First-principles data

a 5-layer stack of WSe2 in AbA BaB CbC BaB AbA stacking, sites lettered from the bottom, anions in capitals by r²SCAN+rVV10 -> van der Waals gap between the facing atomic planes of layers 1 and 2 from the bottom 3.266 Å, van der Waals gap between the facing atomic planes of layers 2 and 3 from the bottom 3.273 Å, van der Waals gap between the facing atomic planes of layers 3 and 4 from the bottom 3.273 Å, van der Waals gap between the facing atomic planes of layers 4 and 5 from the bottom 3.266 Å